Simulation summary

formula	case	theory	remark	Bader charge of Zr (ground state) [e]	Bader charge of Zr (with the core hole, counting its charge) [e]	range of the initial-state Zr 3d5/2 shifts over the like atoms (highest less lowest) [eV]
ZrO₂(1̄11) (monoclinic, hydroxylated, bridging OH at 4.5 nm⁻²)	surface Zr atom (bonded to 6 O, and to N of the adsorbate; 1.5 Å below the adsorbate-free surface's top heavy atom; one of 2 alike) beside intact adsorbed ZrCp(NMe2)3, coverage 0.75 per nm²	r²SCAN on r²SCAN+rVV10 geometries	partly dissociated, with a bond stretched by over 18%; a bond of the surface opens	2.64	2.66	0.20